Simulation summary

At the HSE06 level, ZrHfCSb(11-20) [P-3m1, no. 164] (8.5 Å film) shows a vacuum work function of 4.0 eV.
At the HSE06 level, the (110) surface of Fe4NiAl5 [P4/mmm] (6.1 Å film) (remark: doubtful) shows a vacuum work function of 4.6 eV.